Q: What does ωB97M-V//PBE0-D3(BJ) give for the gas-phase reaction Ni(CO)3(PF3) → Ni(CO)2(PF3) + CO (remark: this method missed its lab check; unsure, as CCSD(T) disagrees)?
A: The reaction Gibbs free energy at 500 K and 1 bar is 26 kJ/mol and the reaction Gibbs free energy at 700 K and 1 bar is -7 kJ/mol.